Crystal & Space group & Theory & Result \\
\hline
Nb3CAs2 & P63/mmc & DFT (PBE) & magnetic moment 0.00 μB per atom \\
CsRb$_{2}$GaO$_{3}$ & C2/m & r2SCAN+rVV10 & density 4.84 g/cm³; energy above competing phases -1 meV/atom; cohesive energy 3.78 eV/atom \\
ilmenite-type manganese metagermanate & R$\bar{3}$ & DFT (r2SCAN) & band gap of the r2SCAN run from which G0W0 starts 2.03 eV \\
K2Cu2Te5 & Cmcm & r2SCAN+rVV10 & density 5.37 g/cm³; energy above competing phases 7 meV/atom; cohesive energy 3.02 eV/atom \\
Ba2Sr2BiBr5 & Immm & r2SCAN+rVV10 & volume 38.4 Å³ per atom \\
CaZn$_{2}$As$_{2}$ & P$\bar{3}$m1 & DD-r2SCANH with spin-orbit coupling & calculated band gap 1.28 eV \\
kesterite Ag$_{2}$CdSnSe$_{4}$ & - & r2SCAN+rVV10 & magnetic moment 0.00 μB per atom \\
PbGaTaO6 & P312 & r2SCAN+rVV10 & magnetic moment 0.00 μB per atom \\